Calculated properties

hydroxylated α-cristobalite SiO2(101) (single silanols, 4.9 OH/nm²), surface O atom (bonded to H and Si, and to Fe of the adsorbate; level with the adsorbate-free surface's top heavy atom) beside the adsorbed product of the step O-Fe(C5H5)* + HCOOH → O-Fe(O2CH)* + CpH (earlier: FeCp2 binds at O-H and loses Cp as CpH), coverage 0.61 per nm² / r2SCAN+rVV10 (remark: the product may have lower forms) / bond length d(O-H): 0.97 Å / bond length d(O-Si): 1.67 Å / bond length between surface O and adsorbate Fe: 2.13 Å
antipolar orthorhombic (Pbca) Hf0.75Zr0.25O2 with Sr on 6.25% of the cation sites and compensating vacancies on 3.12% of the O sites, stress-free, one quasi-random Hf23Zr7Sr2O62 cell / DFT-PBEsol (remark: not checked against measurements) / shortest pseudocubic lattice parameter: 5.002 Å / intermediate pseudocubic lattice parameter: 5.101 Å / largest of the three pseudocubic cell lengths: 5.254 Å
amorphous In-Ga oxide (In:Ga = 2:1), Ga atom (bonded to 6 O; to 5 O without the defect; 2.60 Å from the defect) at an O vacancy (charge +2; the missing O was bonded to 2 In and 2 Ga; nearest metals In at 1.8 Å, Ga at 2.1 Å, In at 2.2 Å, Ga at 2.6 Å and Ga at 3.4 Å) / HSE06 on r2SCAN geometries (remark: such values missed their lab check; a learned potential made the glass; includes a lasting rearrangement of the glass) / ⁷¹Ga quadrupolar coupling constant C_Q: -18.8 MHz
Si, In(Si)-O(i) complex, net spin 0 μB at charge +1 and 1 μB at charge 0 / HISS (remark: such values missed their lab check) / photoluminescence linewidth at 0 K for recombination of a conduction-band electron with the defect in charge state +1: 0.16 eV